HSE06 with spin–orbit coupling run on BaMg2(AsO4)2 (space group R-3, rhombohedral), electrons finished: Seebeck coefficient (1e+18 cm⁻³ doping, 900 K) = -530 uV/K, Seebeck coefficient (1e+19 cm⁻³ doping, 900 K) = -334 uV/K, Seebeck coefficient (1e+20 cm⁻³ doping, 900 K) = -153 uV/K
r2SCAN with spin–orbit coupling run on NaOH·H2O (space group Pbca, orthorhombic), electrons finished: Seebeck coefficient (1e+18 cm⁻³ doping, 900 K) = -549 uV/K, Seebeck coefficient (1e+19 cm⁻³ doping, 900 K) = -352 uV/K, Seebeck coefficient (1e+20 cm⁻³ doping, 900 K) = -168 uV/K
r2SCAN with spin–orbit coupling run on AgScCr2O8 (space group I-4m2, tetragonal), holes (remark: The undoped crystal's own electrons and holes change the coefficient by 10 μV/K or more up to 10¹⁸ per cm³ at 600 K and up to 10¹⁹ at 900 K, and the second set's often at heavier doping and lower temperature too. Those values, of which some even have their sign reversed, hang on the gap, and on giving electrons and holes the same relaxation time. r2SCAN usually makes a gap too narrow. HSE06 gives these bands a gap of 1.73 eV) finished: Seebeck coefficient (1e+18 cm⁻³ doping, 900 K) = -255 uV/K, Seebeck coefficient (1e+19 cm⁻³ doping, 900 K) = 251 uV/K, Seebeck coefficient (1e+20 cm⁻³ doping, 900 K) = 353 uV/K, Seebeck coefficient (1e+21 cm⁻³ doping, 900 K) = 163 uV/K
HSE06 with spin–orbit coupling run on TaSbO5 (space group C2/c), holes finished: Seebeck coefficient (1e+18 cm⁻³ doping, 900 K) = 752 uV/K, Seebeck coefficient (1e+19 cm⁻³ doping, 900 K) = 554 uV/K, Seebeck coefficient (1e+20 cm⁻³ doping, 900 K) = 358 uV/K, Seebeck coefficient (1e+21 cm⁻³ doping, 900 K) = 181 uV/K
r2SCAN with spin–orbit coupling run on BeGeN2 (space group Pna2_1, orthorhombic), holes finished: Seebeck coefficient (1e+18 cm⁻³ doping, 900 K) = 760 uV/K, Seebeck coefficient (1e+19 cm⁻³ doping, 900 K) = 562 uV/K, Seebeck coefficient (1e+20 cm⁻³ doping, 900 K) = 366 uV/K, Seebeck coefficient (1e+21 cm⁻³ doping, 900 K) = 182 uV/K
r2SCAN with spin–orbit coupling run on yttrium scandate (space group P6_3/mmc, hexagonal), electrons finished: Seebeck coefficient (1e+18 cm⁻³ doping, 900 K) = -729 uV/K, Seebeck coefficient (1e+19 cm⁻³ doping, 900 K) = -531 uV/K, Seebeck coefficient (1e+20 cm⁻³ doping, 900 K) = -332 uV/K, Seebeck coefficient (1e+21 cm⁻³ doping, 900 K) = -137 uV/K
HSE06 with spin–orbit coupling run on AlSiTe (space group R-3m, rhombohedral), electrons finished: Seebeck coefficient (1e+18 cm⁻³ doping, 900 K) = -731 uV/K, Seebeck coefficient (1e+19 cm⁻³ doping, 900 K) = -533 uV/K, Seebeck coefficient (1e+20 cm⁻³ doping, 900 K) = -337 uV/K, Seebeck coefficient (1e+21 cm⁻³ doping, 900 K) = -155 uV/K
HSE06 with spin–orbit coupling run on soddyite (U2SiO8·2H2O), holes finished: Seebeck coefficient (1e+18 cm⁻³ doping, 900 K) = 717 uV/K, Seebeck coefficient (1e+19 cm⁻³ doping, 900 K) = 519 uV/K, Seebeck coefficient (1e+20 cm⁻³ doping, 900 K) = 322 uV/K, Seebeck coefficient (1e+21 cm⁻³ doping, 900 K) = 128 uV/K
r2SCAN with spin–orbit coupling run on CsAgCl3 (space group I4/mmm), holes (remark: The undoped crystal's own electrons and holes change the coefficient by 10 μV/K or more up to 10²¹ per cm³ at 300 K, up to 10²¹ at 600 K and up to 10²¹ at 900 K, and the second set's often at heavier doping and lower temperature too. Those values, of which some even have their sign reversed, hang on the overlap, and on giving electrons and holes the same relaxation time. r2SCAN can close a real gap. HSE06 gives these bands no gap) finished: Seebeck coefficient (1e+18 cm⁻³ doping, 900 K) = -14 uV/K, Seebeck coefficient (1e+19 cm⁻³ doping, 900 K) = -14 uV/K, Seebeck coefficient (1e+20 cm⁻³ doping, 900 K) = -13 uV/K, Seebeck coefficient (1e+21 cm⁻³ doping, 900 K) = 12 uV/K
hybrid DFT (HSE06) run on Zn4V2O9 (space group P2_1, monoclinic), electrons finished: Seebeck coefficient (1e+18 cm⁻³ doping, 900 K) = -726 uV/K, Seebeck coefficient (1e+19 cm⁻³ doping, 900 K) = -527 uV/K, Seebeck coefficient (1e+20 cm⁻³ doping, 900 K) = -328 uV/K, Seebeck coefficient (1e+21 cm⁻³ doping, 900 K) = -127 uV/K
r2SCAN with spin–orbit coupling run on davanite (K2TiSi6O15), electrons (remark: The electrons are so heavy that they may hop rather than move in bands, which the calculation assumes) finished: Seebeck coefficient (1e+18 cm⁻³ doping, 900 K) = -817 uV/K, Seebeck coefficient (1e+19 cm⁻³ doping, 900 K) = -619 uV/K, Seebeck coefficient (1e+20 cm⁻³ doping, 900 K) = -420 uV/K, Seebeck coefficient (1e+21 cm⁻³ doping, 900 K) = -220 uV/K
HSE06 with spin–orbit coupling run on InMoO4F (space group C2/m, monoclinic), holes (remark: The holes are so heavy that they may hop rather than move in bands, which the calculation assumes) finished: Seebeck coefficient (1e+18 cm⁻³ doping, 900 K) = 844 uV/K, Seebeck coefficient (1e+19 cm⁻³ doping, 900 K) = 646 uV/K, Seebeck coefficient (1e+20 cm⁻³ doping, 900 K) = 447 uV/K, Seebeck coefficient (1e+21 cm⁻³ doping, 900 K) = 249 uV/K